Ca₂Au₂AsSb [P3m1], (112̄0) surface plane, 9.0-Å-thick slab
functional: MVS
E_vac − E_CBM: 3.02 eV

PtZnIn, film with its surfaces parallel to the (110) planes, ≈11 Å thick, In → Ga substitution at the outermost In sites
functional: DFT-PBEsol
remark: doubtful: the k-mesh, or the interpolation on it, may be too coarse
WF: 4.45 eV

VCrRuGa [F4̄3m]
functional: DFT-PBEsol
remark: doubtful
atomic volume: 13.1 Å³/atom

CaTl2Br4 [C2/m]
functional: PET-OMAD-S (machine-learned potential)
atomic volume: 33.1 Å³/atom

Fr2ScInCl6 [Fm-3m], (110) surface, 11.6 Å film
functional: DFT-r2SCAN
E_vac − E_CBM: 3.36 eV

ScCu8Sn3 [P3m1], neutral H interstitial, 36-atom cell, from the pure elements
functional: PET-OMat-S (machine-learned potential)
defect formation energy: 0.17 eV

TiIrGe [Pnma], (010) surface plane, 7.9-Å-thick slab
functional: MS-B86bl
valence band maximum below the vacuum level: 4.36 eV

SrCa₂MgAu₄ [R3̄m], In on the Mg site (In_Mg), on 1 of 4 sublattice sites
functional: MS0
near-Fermi-level density of states (DOS, window half-width ≈ 0.4 eV): 0.482 states/eV per atom